Crystal & Space group & System & Theory & Result \\
\hline
InGa2AlSe4 & P3m1 & neutral Ga vacancy (site 4 of 4), 48-atom cell & r²SCAN+D3(BJ) & mean outward relaxation of the nearest neighbours around the defect -0.285 Å; largest displacement magnitude among host-lattice atoms 1.255 Å \\
La2Pd4GeAs3 & #21 & point defect P_As (5-fold site), substitution level 1/9 & SG4 & average DOS within approximately ±0.4 eV of the Fermi level 0.434 states/eV per atom \\
YAg9Bi2 & #12 & point defect Y_Ag^{×} (site 1 of 3), 36-atom host supercell & LDA & average DOS within approximately ±0.4 eV of the Fermi level 0.442 states/eV per atom \\
WIr & - & (110) film, around 8 Å in thickness & TASK & average DOS within approximately ±0.2 eV of the Fermi level 0.723 states/eV per atom \\